Task: estimate the TASK result for an O vacancy with 2 N in place of 2 O beside it near the interface of SiO2 on the polar faces of GaN (0.7 Å into the amorphous SiO2 from interface 1, the Ga face, (0001), of GaN against SiO2) (remark: one site in one model; a metastable level in HSE06; involves a charge at which two N have bonded as N2 or its anion; the defect moves or rebonds away from this site; includes a wider rearrangement of the stack; its depth differs with its charge; the same calculation in HSE06 missed its lab check).
Answer: thermodynamic charge transition level ε(+3/+2) referenced to the GaN valence band maximum 1.04 eV

Task: estimate the HSE06 on r2SCAN geometries result for an O atom (neighbours In at 2.08 Å (which has 4 O), In at 2.22 Å (6 O), In at 2.35 Å (6 O), In at 2.35 Å (6 O); 3.2 Å from the defect) at an O vacancy holding one H (charge 0; as H on metal; the missing O was bonded to 3 In; nearest metals In at 2.1 Å, In at 2.1 Å, In at 2.2 Å, In at 3.1 Å and Zn at 3.5 Å) in amorphous In-Zn oxide (In:Zn = 5:1) (remark: a learned potential made the glass; the structure isn't a minimum in HSE06; it may ionize in a larger cell; this form is never the stable one in HSE06).
Answer: integrated s spin density within the atom's PAW sphere 0.005 electrons and p-projected spin density integrated over the atomic PAW sphere 0.063 electrons

Q: What does HSE06 on r2SCAN geometries give for wurtzite CdS, space group P6₃mc (No. 186), doped with Cl at 2.78% of the S sites (5.5×10^20 cm^-3) (periodic doping, neutral charge state, lattice vectors held at pristine r2SCAN+rVV10 values, SOC off) (remark: not checked against measurements)?
A: The Fermi level relative to the conduction band minimum is 0.955 eV.

Task: estimate the ωB97M-V/SMD//B3LYP-D4 result for the first intermediate in the aqueous cleavage of the Si-C bond of Si(OH)3-CH2SiH3 (a cluster model of SiC or SiCO) by HF (6 further explicit waters, etchant at 1 mol/L, dissociative path; at this point: with the bond whole).
Answer: Wiberg index of the scissile Si–C bond to the leaving group 0.24, charge of the central Si in Knizia's intrinsic atomic orbital scheme 1.95 e and IAO partial charge of the leaving carbon atom -0.97 e